DFT results

Task: estimate the PBEsol ΔSCF on r2SCAN+rVV10 geometries result for a Zr atom (in C4H13N2OZr; bonded to 2 N and O, and to 2 O of the surface) of the adsorbed product of the step O-Zr(NMe2)3* + H2O → O-Zr(NMe2)2(OH)* + HNMe2 (earlier: Zr(NMe2)4 binds at O-H and loses NMe2 as HNMe2) on hydroxylated monoclinic ZrO2(-111), with 4.5 bridging OH per nm² (coverage 0.75 per nm²) (remark: its lab check passed, but had no case like this; the product may have lower forms; less sure for a transition metal in a compound).
Answer: XPS chemical shift of Zr 3d5/2 from the substrate component -0.50 eV

Task: estimate the PBEsol ΔSCF on r2SCAN+rVV10 geometries result for a Zr atom (bonded to 4 Cl, and to 2 O of the surface) of intact adsorbed ZrCl4 on amorphous SiO2 with 4.1 Si-CH3 per nm² (coverage 0.69 per nm²) (remark: not checked against measurements; one small patch, and a learned potential made the glass; at best metastable, as a reacted form is lower; less sure for a transition metal in a compound).
Answer: ΔBE(Zr 3d5/2) vs. gas-phase ZrCl₄ (reference Zr bonded to 4 Cl) -2.02 eV

Q: What does r2SCAN ΔSCF on r2SCAN+rVV10 geometries give for a Zr atom (bonded to 4 N, and to 3 O of the surface) of intact adsorbed Zr(NEtMe)4 on bare α-Al₂O₃ (0001) substrate (coverage 0.73 per nm²) (remark: not checked against measurements; less sure for a transition metal in a compound)?
A: The core-level Zr 3d5/2 binding-energy shift (relative to Zr bonded to 4 N in gaseous Zr(NEtMe)4) is 1.80 eV, the initial-state part of the Zr 3d5/2 shift (relative to Zr bonded to 4 N in gaseous Zr(NEtMe)4) is 2.76 eV and the final-state (screening) part of the Zr 3d5/2 shift (relative to Zr bonded to 4 N in gaseous Zr(NEtMe)4) is -0.96 eV.